Calculated properties

HSE06 predicts that monoclinic LaMgSiO₄F (C2/c) has a computed smallest direct gap of 7.36 eV.
revTPSS gives TmPtAs (P-6m2) (remark: 4f moments left out) a magnetization M of 0.00 μB per atom.
r2SCAN predicts that monoclinic Cr₃Nb₉S₁₆ (P2₁) has a shear modulus of 61 GPa and a Young's modulus E of 151 GPa.
r2SCAN gives trigonal Zr₁₀Te₁₁ (P3m1) (NM calculation) a V/N of 25.2 Å^3/atom.
r2SCAN gives NiPdSi (Pnma) a V/N of 12.4 Å^3/atom.
HSE06 predicts that tetragonal Zn₅Sn₂Si₃N₁₀ (I-4) has a computed band gap in the presence of spin-orbit coupling of 3.08 eV.
r2SCAN gives TaNb2N3 (P-62m) a density of 9.88 g/cm^3, an energy above the convex hull of competing phases of 6 meV atom⁻¹, a cohesion energy of 7.21 eV/atom and a DOS at the Fermi level of 0.09 per eV per atom.
r2SCAN predicts that the (112) face of monoclinic Ag₂BiBrF₄ (C2/m) has a specific surface energy of 0.36 J m-2.
the study of doping limits (r²SCAN, against HSE06's band edges) predicts that hexagonal Al₅C₃N (P6₃mc) has an n-type Fermi-level pinning position below the conduction band edge of 0.45 eV, a VBM-referenced Fermi energy at the hole-doping limit of 1.20 eV and a larger of the n-type and p-type doping limits of 1.20 eV.
r2SCAN gives the (131) face of orthorhombic LaNiGe₂ (Cmcm) (NM calculation) an E_vac − E_F of 3.65 eV.
HSE06 gives TlLaSe2 (R-3m) a computed band gap E_g of 2.20 eV.
r²SCAN+D4 predicts that BiCdO2Cl (P4mm) has a magnetization M of 0.00 μB per atom.
r2SCAN predicts that cubic Ca₆In₂O (Fm-3m) (remark: the magnetic order is undecided) has a maximum atomic magnetic moment μ_max of 0.16 μB, a saturation magnetic polarisation J_s of 0.08 T and a magnitude of the spin polarisation of the Fermi-level density of states of 53 %.
r²SCAN+rVV10 gives rhombohedral In₁₇N₁₂ (R3m) a V/N of 17.5 Å^3/atom.
r2SCAN gives hexagonal TaCo₃ (P6₃/mmc) a bulk modulus of 211 GPa.
r2SCAN gives trigonal Ba₂₃Pb(BO₃)₈P₈ (P3m1) a shear modulus of 28 GPa and a Young's modulus E of 71 GPa.